Calculated properties

4H-SiC, oxygen atom occupying a carbon lattice site adjacent to a scandium atom occupying a silicon lattice site, 4H polytype, charge 0, spin 1/2, on the hexagonal site of C and the quasi-cubic site of Si, about C1 symmetry, nucleus: C with 4 Si at 1.86 to 1.89 Å, 1.86 Å from the atom with the most spin, the higher in isotropic coupling's size of 2 such by PBEsol on HSE06 geometries -> carbon-13 contact hyperfine coupling 16.4 MHz, b(¹³C) (where A∥ = a + 2b) 5.04 MHz, Voronoi spin population of the atom 0.056 electrons
cubic diamond (C), nitrogen at a substitutional site adjacent to silicon at a substitutional site, charge 0, spin 1/2, about Cs symmetry, nucleus: C with 4 C at 1.53 to 1.55 Å, 2.34 Å from the atom with the most spin, mean of 2 alike by PBEsol on HSE06 geometries -> carbon-13 contact hyperfine coupling 36.4 MHz, b(¹³C) (where A∥ = a + 2b) 3.00 MHz, Voronoi spin population of the atom 0.031 electrons